First-principles data

Formula & Symmetry & Case & Method & Remark & Result \\
\hline
CdHg$_{4}$TeSe$_{4}$ & I$\bar{4}$m2, No. 119 & holes & r2SCAN+SOC & The undoped crystal's own electrons and holes change the coefficient by 10 μV/K or more up to 10¹⁹ per cm³ at 300 K, up to 10²⁰ at 600 K and up to 10²⁰ at 900 K, and the second set's often at heavier doping and lower temperature too. Those values, of which some even have their sign reversed, hang on the gap, and on giving electrons and holes the same relaxation time. r2SCAN can close a real gap & Seebeck coefficient S at room temperature and doping concentration 1e+18 cm⁻³ -57 μV K⁻¹; Seebeck coefficient S at room temperature and doping concentration 1e+19 cm⁻³ 87 μV K⁻¹; Seebeck coefficient S at room temperature and doping concentration 1e+20 cm⁻³ 116 μV K⁻¹; Seebeck coefficient S at room temperature and doping concentration 1e+21 cm⁻³ 38 μV K⁻¹ \\
HoBi & Fm-3m & holes & r2SCAN+SOC & The undoped crystal's own electrons and holes change the coefficient by 10 μV/K or more up to 10²¹ per cm³ at 300 K, up to 10²¹ at 600 K and up to 10²¹ at 900 K, and the second set's often at heavier doping and lower temperature too. Those values, of which some even have their sign reversed, hang on the overlap, and on giving electrons and holes the same relaxation time. r2SCAN can close a real gap. In the DFT code and without spin-orbit coupling, HSE06 gives these bands no gap & Seebeck coefficient S at room temperature and doping concentration 1e+18 cm⁻³ -6 μV K⁻¹; Seebeck coefficient S at room temperature and doping concentration 1e+19 cm⁻³ -6 μV K⁻¹; Seebeck coefficient S at room temperature and doping concentration 1e+20 cm⁻³ -6 μV K⁻¹; Seebeck coefficient S at room temperature and doping concentration 1e+21 cm⁻³ -1 μV K⁻¹ \\
ErHCl & R$\bar{3}$m, No. 166 & holes & hybrid DFT (HSE06) & - & Seebeck coefficient S at room temperature and doping concentration 1e+18 cm⁻³ -22 μV K⁻¹; Seebeck coefficient S at room temperature and doping concentration 1e+19 cm⁻³ -22 μV K⁻¹; Seebeck coefficient S at room temperature and doping concentration 1e+20 cm⁻³ -20 μV K⁻¹; Seebeck coefficient S at room temperature and doping concentration 1e+21 cm⁻³ 6 μV K⁻¹ \\
NbYN$_{2}$ & P6$_{3}$/mmc, No. 194 & holes & HSE06+SOC & - & Seebeck coefficient S at room temperature and doping concentration 1e+18 cm⁻³ 308 μV K⁻¹; Seebeck coefficient S at room temperature and doping concentration 1e+19 cm⁻³ 134 μV K⁻¹; Seebeck coefficient S at room temperature and doping concentration 1e+20 cm⁻³ 39 μV K⁻¹ \\